SrAu₆Zn (space group P4/mmm) was studied in r2SCAN meta-GGA, where its bulk resistivity times mean free path along the axis where the product is largest equals 16.3 ×10⁻¹⁶ Ω m². AgVO₂(SeO₃) (space group Pbcm) was studied in r2SCAN meta-GGA, where its average volume of silver atoms by Bader partitioning equals 18.7 Å3, its average volume of vanadium atoms by Bader partitioning equals 6.7 Å3, its average volume of selenium atoms by Bader partitioning equals 15.1 Å3 and its average volume of oxygen atoms by Bader partitioning equals 13.7 Å3.